First-principles data

Task: estimate the vdW-DF result for rhombohedral ScAuTe₂ (R3̄m, No. 166).
Answer: density of states within about 0.2 eV of the Fermi energy 0.088 states/eV per atom